Computed values

- 180° domain wall parallel to (11-20) in ZnSe (wurtzite, P6_3mc), armchair inversion domain wall, biaxial strain of -3% normal to the polar axis: r2SCAN+rVV10 (remark: this method missed its lab check) excess thickness due to the domain wall 10 pm
- the 180° domain wall on (10-10) in wurtzite GaN, the zigzag inversion boundary IDB*, at -3% biaxial strain across the polar axis: r2SCAN+rVV10 (remark: this method missed its lab check) excess thickness due to the domain wall 4 pm
- the 180° domain wall on (10-10) in wurtzite ZnO, the zigzag inversion boundary IDB*, at +2% biaxial strain across the polar axis: r2SCAN+rVV10 (remark: this method missed its lab check) excess thickness due to the domain wall 6 pm